Al4Si3GeO14 in R-3m, #166 was studied in MACE-MPA-0 (machine-learned potential), where its C44 equals 161.3 GPa, its Voigt-Reuss-Hill Poisson ratio ν_VRH equals 0.258, its aggregate compressional wave velocity VP equals 10.14 km s⁻¹, its vt (polycrystal) equals 5.788 km s⁻¹ and its θD^el equals 922.7 K.
Within MACE-MPA-0 (machine-learned potential), Fe7Ti6 in R-3m, #166 is found to have a C44 of 40.03 GPa, a Voigt-Reuss-Hill Poisson ratio ν_VRH of 0.344, an aggregate compressional wave velocity VP of 5.613 km s⁻¹, a vt (polycrystal) of 2.737 km s⁻¹ and a θD^el of 384.3 K.
Within PET-OMat-S (machine-learned potential), Al4Ga2As3N3 in P3m1, #156 is found to have a C44 of 10.37 GPa, a Voigt-Reuss-Hill Poisson ratio ν_VRH of 0.389, an estimated Vickers hardness (empirical correlation) of 3.281 GPa, an aggregate compressional wave velocity VP of 5.241 km s⁻¹, a vt (polycrystal) of 2.236 km s⁻¹ and a θD^el of 296.3 K.
CoZr2N2 in I4/mmm, #139 was studied in MACE-MPA-0 (machine-learned potential), where its C44 equals 89.95 GPa, its Voigt-Reuss-Hill Poisson ratio ν_VRH equals 0.293, its aggregate compressional wave velocity VP equals 7.232 km s⁻¹, its vt (polycrystal) equals 3.910 km s⁻¹ and its θD^el equals 564.0 K.
Within DFT (PBEsol), AgNiAs in F-43m, #216 is found to have a C44 of 5.32 GPa, a Voigt-Reuss-Hill Poisson ratio ν_VRH of 0.463, an aggregate compressional wave velocity VP of 4.048 km s⁻¹, a vt (polycrystal) of 1.063 km s⁻¹ and a θD^el of 143.6 K.
In4B3P6Sb in R3m was studied in PET-OMat-S (machine-learned potential), where its C44 equals 33.16 GPa, its Voigt-Reuss-Hill Poisson ratio ν_VRH equals 0.298, its estimated Vickers hardness (empirical correlation) equals 5.145 GPa, its aggregate compressional wave velocity VP equals 5.092 km s⁻¹, its vt (polycrystal) equals 2.733 km s⁻¹ and its θD^el equals 330.5 K.
CrSrLi2O4 in I-42m, #121 was studied in DFT (PBEsol), where its C44 equals 34.86 GPa, its largest local spin magnetic moment μ_spin equals 1.549 Bohr magnetons, its Voigt-Reuss-Hill Poisson ratio ν_VRH equals 0.304, its aggregate compressional wave velocity VP equals 6.024 km s⁻¹, its vt (polycrystal) equals 3.198 km s⁻¹ and its θD^el equals 470.9 K.
V6Ta in I4/mmm, #139 was studied in PET-MAD-S 1.6 (machine-learned potential), where its C44 equals 16.45 GPa, its Voigt-Reuss-Hill Poisson ratio ν_VRH equals 0.406, its aggregate compressional wave velocity VP equals 4.631 km s⁻¹, its vt (polycrystal) equals 1.845 km s⁻¹ and its θD^el equals 256.7 K.
NiPtPd4Au2 in I4/mmm was studied in PET-OMat-S (machine-learned potential), where its C44 equals 65.03 GPa, its Voigt-Reuss-Hill Poisson ratio ν_VRH equals 0.381, its aggregate compressional wave velocity VP equals 3.937 km s⁻¹, its vt (polycrystal) equals 1.727 km s⁻¹ and its θD^el equals 233.0 K.
LiAgBa2Te2F2 in P-4m2 was studied in PET-MAD-S 1.6 (machine-learned potential), where its C44 equals 27.51 GPa, its Voigt-Reuss-Hill Poisson ratio ν_VRH equals 0.270, its aggregate compressional wave velocity VP equals 3.535 km s⁻¹, its vt (polycrystal) equals 1.986 km s⁻¹ and its θD^el equals 225.2 K.
TlCuS2 in P-4m2, #115 was studied in MACE-MPA-0 (machine-learned potential), where its C44 equals 17.71 GPa, its Voigt-Reuss-Hill Poisson ratio ν_VRH equals 0.349, its aggregate compressional wave velocity VP equals 3.535 km s⁻¹, its vt (polycrystal) equals 1.701 km s⁻¹ and its θD^el equals 200.4 K.
Within SevenNet-0 (machine-learned potential), Cr2Co3Cu in P4/mmm is found to have a C44 of 78.17 GPa, a Voigt-Reuss-Hill Poisson ratio ν_VRH of 0.362, an aggregate compressional wave velocity VP of 5.155 km s⁻¹, a vt (polycrystal) of 2.399 km s⁻¹ and a θD^el of 360.1 K.
Within MACE-MPA-0 (machine-learned potential), Ni7Ge2Si2 in P3m1, #156 is found to have a C44 of 37.40 GPa, a Voigt-Reuss-Hill Poisson ratio ν_VRH of 0.364, an aggregate compressional wave velocity VP of 5.478 km s⁻¹, a vt (polycrystal) of 2.532 km s⁻¹ and a θD^el of 369.5 K.
Sn2NiPd9 in P4/mmm, #123 was studied in PET-OMat-S (machine-learned potential), where its C44 equals 66.83 GPa, its Voigt-Reuss-Hill Poisson ratio ν_VRH equals 0.362, its aggregate compressional wave velocity VP equals 4.389 km s⁻¹, its vt (polycrystal) equals 2.040 km s⁻¹ and its θD^el equals 272.9 K.
Within N12, Heusler SnNi2U is found to have a C44 of 35.88 GPa, a Voigt-Reuss-Hill Poisson ratio ν_VRH of 0.356, an aggregate compressional wave velocity VP of 4.200 km s⁻¹, a vt (polycrystal) of 1.986 km s⁻¹ and a θD^el of 261.5 K.
ScAgSe2 in P4_2/m, #84 was studied in DFT (PBEsol), where its C44 equals -0.49 GPa.
Pd4Co3Fe8Mn in P4mm, #99 was studied in PET-OMat-S (machine-learned potential), where its C44 equals 92.87 GPa, its Voigt-Reuss-Hill Poisson ratio ν_VRH equals 0.358, its aggregate compressional wave velocity VP equals 5.151 km s⁻¹, its vt (polycrystal) equals 2.424 km s⁻¹ and its θD^el equals 348.7 K.
Zn2AgLa in Fm-3m, #225 was studied in HSE12, where its C44 equals 16.50 GPa, its Voigt-Reuss-Hill Poisson ratio ν_VRH equals 0.371, its aggregate compressional wave velocity VP equals 3.415 km s⁻¹, its vt (polycrystal) equals 1.546 km s⁻¹ and its θD^el equals 187.6 K.
Within PET-OMat-S (machine-learned potential), Cd3Ni2Zr in P6/mmm, #191 is found to have a C44 of 47.31 GPa, a Voigt-Reuss-Hill Poisson ratio ν_VRH of 0.330, an aggregate compressional wave velocity VP of 4.398 km s⁻¹, a vt (polycrystal) of 2.218 km s⁻¹ and a θD^el of 281.5 K.
Within PET-OMat-S (machine-learned potential), Ga6InN4As3 in R3m, #160 is found to have a C44 of 39.01 GPa, a Voigt-Reuss-Hill Poisson ratio ν_VRH of 0.296, an estimated Vickers hardness (empirical correlation) of 6.257 GPa, an aggregate compressional wave velocity VP of 5.035 km s⁻¹, a vt (polycrystal) of 2.710 km s⁻¹ and a θD^el of 349.6 K.
Within DFT (r2SCAN), CuSr2Sb in Fm-3m, #225 is found to have a C44 of 19.07 GPa, a Voigt-Reuss-Hill Poisson ratio ν_VRH of 0.243, an aggregate compressional wave velocity VP of 3.696 km s⁻¹, a vt (polycrystal) of 2.153 km s⁻¹ and a θD^el of 228.4 K.
Within SevenNet-l3i5 (machine-learned potential), SnSc2CdO6 in R3, #146 (on the lattice of MgSc2SnO6) is found to have a C44 of 64.28 GPa, a Voigt-Reuss-Hill Poisson ratio ν_VRH of 0.367, an aggregate compressional wave velocity VP of 7.066 km s⁻¹, a vt (polycrystal) of 3.238 km s⁻¹ and a θD^el of 476.5 K.
Within DFT (PBEsol), Rb2UF6 (rubidium hexafluorouranate(IV)) in P-62m, #189 is found to have a C44 of 15.05 GPa, a largest local spin magnetic moment μ_spin of 1.672 Bohr magnetons, a Voigt-Reuss-Hill Poisson ratio ν_VRH of 0.312, an aggregate compressional wave velocity VP of 3.572 km s⁻¹, a vt (polycrystal) of 1.867 km s⁻¹ and a θD^el of 244.0 K.
Mn2Fe5Co in P3m1 was studied in MEAM (force field), where its C44 equals 38.43 GPa, its Voigt-Reuss-Hill Poisson ratio ν_VRH equals 0.373, its aggregate compressional wave velocity VP equals 5.425 km s⁻¹, its vt (polycrystal) equals 2.437 km s⁻¹ and its θD^el equals 359.6 K.